First-principles data

Within PBEsol+DMFT, the (010) surface of Al4 Co2 Ru3 Ta1 in Amm2 (4.2 Å slab) is found to have a maximum long-time d-shell magnetic moment in the paramagnetic phase of 0.971 μB, a maximum instantaneous local moment of a d shell of 1.581 μB and a quasiparticle mass enhancement of 2.114.
A slab model of the (100) surface of In1 Ni2 Sn2 (~9 Å thick ({100} of the parent tetragonal lattice), outermost Sn replaced by Si) was studied in WC, where its calculated band-gap energy equals 0.00 eV.
Within r2SCAN+SOC, the neutral indium vacancy in Ba2 In1 O1 Sr1 in P4/mmm (40-atom supercell) is found to have a density of states within about 0.4 eV of the Fermi energy of 0.545 states/eV per atom.
Within PBEsol, a nitrogen-for-carbon substitution (site 2 of 2) in C3 Hf1 Nb4 in P6<sub>3</sub>/mmc (x_N = 16.7%) is found to have a density of states within about 0.4 eV of the Fermi energy of 0.600 states/eV per atom.
A sheet of PtNb2S6 was studied in r2SCAN, where its density of states within about 0.4 eV of the Fermi energy equals 0.132 states/eV per atom.
Within r2SCAN, Cd6 Hg1 S6 Te2 Zn1 in P1 is found to have a CBM effective mass of 0.12 m_0.
Within MACE-MPA-0 (machine-learned potential), a tin-for-aluminum substitution in 211 MAX phase Ta<sub>2</sub>AlC (substitution level 1/8) is found to have a substitutional energy of 0.93 eV.
Within r2SCAN, an aluminum-for-cadmium substitution in Ca5 Cd1 Cu2 in Fmmm (substitution level 1/4) is found to have a substitutional energy of 0.27 eV.
Within r2SCAN, the neutral gold vacancy (site 3 of 3) in Au4 Ga3 Y2 Zn1 in P-4m2 (30-atom supercell) is found to have a density of states within about 0.4 eV of the Fermi energy of 0.483 states/eV per atom.
Within PBEsol, the (010) surface of Al2 O7 Si2 in P2<sub>1</sub>/c (9.3 Å slab) is found to have a calculated smallest direct gap of 4.053 eV.
Within HSE06, the (001) surface of Ni1 O5 Ti2 in Cmcm (9.8 Å slab) is found to have a valence band maximum below the vacuum level of 6.52 eV.
Ge3 Hf1 La2 Rh4 in P-4m2 was studied in HSE06, where its density of states within about 0.4 eV of the Fermi energy equals 0.405 states/eV per atom.
Within WC, Cu1 O6 Ta1 V1 in P1 (remark: not the ground state; doubtful: it includes the strain energy of another functional's geometry) is found to have a heat of formation of -2.14 eV/atom.
A neutral palladium-on-tellurium antisite defect in Au1 Pd2 Te6 in P-31m (relative to the pure elements, supercell of 27 atoms) was studied in r2SCAN (remark: doubtful: the cells may differ in a second way, such as a distortion that only some of them made, so their differences needn't come from the stated change), where its formation enthalpy equals -0.10 eV.
Within PBEsol, the neutral oxygen vacancy (2-fold site) in Ge2 O6 Sn1 Zn1 in R3 (relative to the pure elements, supercell of 40 atoms) (remark: doubtful: a label or description may not fit the structure that was computed) is found to have a formation enthalpy of 2.43 eV.
Within r2SCAN, a neutral interstitial lithium atom in Cu2 Mg1 O4 in Imma (relative to the pure elements, supercell of 28 atoms) is found to have a formation enthalpy of -4.02 eV.